DFT results

W4Te3S5 in Cm was studied in DFT-LDA (remark: doubtful: it includes the strain energy of another functional's geometry), where its enthalpy of formation equals -0.6 eV/atom.
Within r2SCAN meta-GGA, a P_{S} center in CuBSSe in #24 (substitution level 1/8) is found to have a unit-cell edge length a of 5.019 Å, a b of 5.259 Å, a c lattice constant of 9.362 Å, a mean dopant-site bond length (CN = 2) of 1.956 Å and a change in average atomic volume of 0.210 %.
Within WC, the (001) surface of CuTiSb in #139 (6.7 Å slab) is found to have a density of states N(E) averaged over approximately EF ± 0.2 eV of 0.915 states/eV per atom.
Within r²SCAN+rVV10, a sheet of NbF4 in #139 (1L) is found to have a calculated band gap of 0.0 eV.